We ran r2SCAN+rVV10 on wurtzite Ga0.75Sc0.25N with In on 4.17% of the cation sites (stress-free, one quasi-random Ga34Sc12In2N48 cell, single domain) (remark: this method missed its lab check) and found that its d33 is 9.2 pm/V, its d31 is -3.7 pm/V, its d15 is -3.6 pm/V and its piezoelectric strain coefficient d33,f of a laterally clamped film, along c is 5.77 pm/V.
We ran GGA-PBEsol on Zn/Si co-substituted wurtzite Al0.67Sc0.33N with cation-site fractions of 4.17% Zn and 4.17% Si (fully relaxed, single Al28Sc16Si2Zn2N48 SQS, single domain) (remark: the same calculation in r2SCAN+rVV10 missed its lab check) and found that its d33 is 29.0 pm/V, its d31 is -10.5 pm/V, its d15 is -2.9 pm/V and its piezoelectric strain coefficient d33,f of a laterally clamped film, along c is 14.17 pm/V.
When polar orthorhombic (Pca21) HfO2 with Zr on 75% of the cation sites, with the dopants filling adjacent cation planes in turn, normal to the polar phase's b axis (stress-free, Zr24Hf8O64 cell, single domain, axis 1 the long one and 3 along the polarization as counted from fluorite) is calculated with HSE (remark: not checked against measurements), the d33 is -1.7 pm/V, the d31 is -4.1 pm/V, the d32 is -2.2 pm/V, the d15 is -3.7 pm/V, the d24 is 6.7 pm/V and the piezoelectric strain coefficient d33,f of a laterally clamped film, along c is -3.45 pm/V.
When La,Ce-codoped polar orthorhombic (Pca2_1) ZrO2 with La on 6.25% and Ce on 3.12% of the cation sites and compensating vacancies on 1.56% of the O sites (σ = 0, Zr29La2CeO63 SQS (one configuration), monodomain, direction 1 = longest axis, direction 3 = +P defined from the fluorite structure) is calculated with HSE (remark: not checked against measurements), the d33 is -1.9 pm/V, the d31 is -3.9 pm/V, the d32 is -2.6 pm/V, the d15 is -5.0 pm/V, the d24 is 7.8 pm/V and the piezoelectric strain coefficient d33,f of a laterally clamped film, along c is -3.76 pm/V.
When wurtzite AlN with Zr on 18.8% of the cation sites and compensating vacancies on 6.25% of the cation sites (stress-free, one quasi-random Al36Zr9N48 cell, single domain) is calculated with r²SCAN (remark: the same calculation in r2SCAN+rVV10 missed its lab check), the d33 is 10.5 pm/V, the d31 is -3.9 pm/V, the d15 is -3.0 pm/V and the piezoelectric strain coefficient d33,f of a laterally clamped film, along c is 7.17 pm/V.
We ran HSE on polar orthorhombic (Pca21) HfO2 with Gd on 12.5% of the cation sites and compensating vacancies on 3.12% of the O sites (stress-free, one quasi-random Hf28Gd4O62 cell, single domain, axis 1 the long one and 3 along the polarization as counted from fluorite) (remark: not checked against measurements) and found that its d33 is -0.9 pm/V, its d31 is -0.5 pm/V, its d32 is -2.2 pm/V, its d15 is 1.2 pm/V, its d24 is 7.1 pm/V and its piezoelectric strain coefficient d33,f of a laterally clamped film, along c is -1.72 pm/V.
When Zn/Ti co-substituted wurtzite GaN with cation-site fractions of 4.17% Zn and 4.17% Ti (fully relaxed, single Ga44Zn2Ti2N48 SQS, single domain) is calculated with GGA-PBEsol (remark: the same calculation in r2SCAN+rVV10 missed its lab check), the d33 is 3.0 pm/V, the d31 is -1.5 pm/V, the d15 is -3.1 pm/V and the piezoelectric strain coefficient d33,f of a laterally clamped film, along c is 2.14 pm/V.
We ran LDA on ZnO (wurtzite), Ga content 8.33% of cation sites, compensating cation vacancies 4.17% of cation sites (fully relaxed, single Zn42Ga4O48 SQS, single domain) (remark: the same calculation in r2SCAN+rVV10 missed its lab check) and found that its d33 is 12.5 pm/V, its d31 is -6.2 pm/V, its d15 is -13.7 pm/V and its piezoelectric strain coefficient d33,f of a laterally clamped film, along c is 6.26 pm/V.
We ran r2SCAN+rVV10 on the polar Pca2₁ phase of Hf0.5Zr0.5O2 with 18.8 cat.% In and compensating vacancies on 4.69% of O sites (σ = 0, Hf13Zr13In6O61 SQS (one configuration), monodomain, direction 1 = longest axis, direction 3 = +P defined from the fluorite structure) (remark: not checked against measurements; the polar phase is strongly distorted; a more distorted form of the stress-free polar phase is lower) and found that its d33 is -0.4 pm/V, its d31 is 0.2 pm/V, its d32 is -2.1 pm/V, its d15 is 0.2 pm/V, its d24 is 9.1 pm/V and its piezoelectric strain coefficient d33,f of a laterally clamped film, along c is -1.15 pm/V.
When wurtzite Zn0.67Mg0.33O with Hf on 4.17% of the cation sites and compensating vacancies on 4.17% of the cation sites (stress-free, one quasi-random Zn28Mg16Hf2O48 cell, single domain) is calculated with GGA-PBEsol (remark: the same calculation in r2SCAN+rVV10 missed its lab check), the d33 is 30.6 pm/V, the d31 is -11.5 pm/V, the d15 is -8.8 pm/V and the piezoelectric strain coefficient d33,f of a laterally clamped film, along c is 13.32 pm/V.
We ran r²SCAN on Sr/Ge co-substituted wurtzite AlN with cation-site fractions of 4.17% Sr and 4.17% Ge (fully relaxed, single Al44Sr2Ge2N48 SQS, single domain) (remark: the same calculation in r2SCAN+rVV10 missed its lab check) and found that its d33 is 5.3 pm/V, its d31 is -2.1 pm/V, its d15 is -3.2 pm/V and its piezoelectric strain coefficient d33,f of a laterally clamped film, along c is 4.05 pm/V.
We ran HSE on w-ZnO:Cd with Cd at 8.33% of cation sites (fully relaxed, single Zn44Cd4O48 SQS, single domain) (remark: the same calculation in r2SCAN+rVV10 missed its lab check) and found that its d33 is 11.1 pm/V, its d31 is -5.3 pm/V, its d15 is -10.9 pm/V and its piezoelectric strain coefficient d33,f of a laterally clamped film, along c is 5.75 pm/V.
We ran HSE on polar orthorhombic (Pca21) Hf0.5Zr0.5O2 with S on 6.25% of the anion sites (σ = 0, Hf16Zr16O60S4 SQS (one configuration), monodomain, direction 1 = longest axis, direction 3 = +P defined from the fluorite structure) (remark: not checked against measurements) and found that its d33 is -3.1 pm/V, its d31 is -2.1 pm/V, its d32 is -2.3 pm/V, its d15 is -1.8 pm/V, its d24 is 12.4 pm/V and its piezoelectric strain coefficient d33,f of a laterally clamped film, along c is -4.62 pm/V.
When wurtzite AlN doped with 25% In on the cation sites, with the dopants aligned in continuous columns along the c axis (unstrained single-domain Al36In12N48 supercell) is calculated with HSE (remark: the same calculation in r2SCAN+rVV10 missed its lab check), the d33 is 5.4 pm/V, the d31 is -2.4 pm/V, the d15 is -3.6 pm/V and the piezoelectric strain coefficient d33,f of a laterally clamped film, along c is 3.94 pm/V.
When Pca2₁ ZrO2 with 25% Ce on the cation sites (σ = 0, Zr24Ce8O64 SQS (one configuration), monodomain, direction 1 = longest axis, direction 3 = +P defined from the fluorite structure) is calculated with r2SCAN+rVV10 (remark: not checked against measurements; the polar phase is strongly distorted; functionals disagree widely), the d33 is -2.6 pm/V and the piezoelectric strain coefficient d33,f of a laterally clamped film, along c is -2.52 pm/V.
When Li/Si co-substituted wurtzite GaN with cation-site fractions of 2.08% Li and 4.17% Si (fully relaxed, single Ga45Si2LiN48 SQS, single domain) is calculated with LDA (remark: the same calculation in r2SCAN+rVV10 missed its lab check), the d33 is 2.8 pm/V, the d31 is -1.5 pm/V, the d15 is -3.4 pm/V and the piezoelectric strain coefficient d33,f of a laterally clamped film, along c is 2.07 pm/V.
We ran LDA on w-ZnO:Mg with Mg at 33.3% of cation sites (fully relaxed, single Zn32Mg16O48 SQS, single domain) (remark: the same calculation in r2SCAN+rVV10 missed its lab check) and found that its d33 is 14.7 pm/V, its d31 is -6.9 pm/V, its d15 is -11.9 pm/V and its piezoelectric strain coefficient d33,f of a laterally clamped film, along c is 7.02 pm/V.
When Mg/Zr co-substituted wurtzite GaN with cation-site fractions of 8.33% Mg and 8.33% Zr (fully relaxed, single Ga40Mg4Zr4N48 SQS, single domain) is calculated with LDA (remark: the same calculation in r2SCAN+rVV10 missed its lab check), the d33 is 5.8 pm/V, the d31 is -2.6 pm/V, the d15 is -3.9 pm/V and the piezoelectric strain coefficient d33,f of a laterally clamped film, along c is 4.06 pm/V.
When wurtzite GaN with Sr on 4.17% of the cation sites and Hf on 4.17% of the cation sites (stress-free, one quasi-random Ga44Sr2Hf2N48 cell, single domain) is calculated with GGA-PBEsol (remark: the same calculation in r2SCAN+rVV10 missed its lab check), the d33 is 4.1 pm/V, the d31 is -2.0 pm/V, the d15 is -3.8 pm/V and the piezoelectric strain coefficient d33,f of a laterally clamped film, along c is 2.91 pm/V.
We ran HSE on wurtzite ZnS with Cd on 25% of the cation sites (stress-free, one quasi-random Zn36Cd12S48 cell, single domain) (remark: not checked against measurements) and found that its d33 is 3.0 pm/V, its d31 is -1.7 pm/V, its d15 is -4.7 pm/V and its piezoelectric strain coefficient d33,f of a laterally clamped film, along c is 1.82 pm/V.
We ran LDA on w-Ga0.75Sc0.25N:Gd with Gd at 4.17% of cation sites (fully relaxed, single Ga34Sc12Gd2N48 SQS, single domain) (remark: the same calculation in r2SCAN+rVV10 missed its lab check) and found that its d33 is 12.1 pm/V, its d31 is -4.8 pm/V, its d15 is -4.1 pm/V and its piezoelectric strain coefficient d33,f of a laterally clamped film, along c is 7.19 pm/V.
We ran LDA on the polar Pca2₁ phase of Hf0.5Zr0.5O2 with 3.12 cat.% Cd and compensating vacancies on 1.56% of O sites (σ = 0, Zr16Hf15CdO63 SQS (one configuration), monodomain, direction 1 = longest axis, direction 3 = +P defined from the fluorite structure) (remark: not checked against measurements) and found that its d33 is -2.7 pm/V, its d31 is -0.4 pm/V, its d32 is -2.8 pm/V, its d15 is -1.1 pm/V, its d24 is 8.4 pm/V and its piezoelectric strain coefficient d33,f of a laterally clamped film, along c is -3.80 pm/V.
When B/La co-substituted wurtzite AlN with cation-site fractions of 4.17% B and 4.17% La (fully relaxed, single Al44B2La2N48 SQS, single domain) is calculated with r²SCAN (remark: the same calculation in r2SCAN+rVV10 missed its lab check), the d33 is 5.5 pm/V, the d31 is -2.2 pm/V, the d15 is -3.3 pm/V and the piezoelectric strain coefficient d33,f of a laterally clamped film, along c is 4.17 pm/V.
When wurtzite AlN with Dy on 33.3% of the cation sites (stress-free, one quasi-random Al32Dy16N48 cell, single domain) is calculated with r²SCAN (remark: the same calculation in r2SCAN+rVV10 missed its lab check), the d33 is 14.7 pm/V, the d31 is -6.5 pm/V, the d15 is -5.2 pm/V and the piezoelectric strain coefficient d33,f of a laterally clamped film, along c is 8.07 pm/V.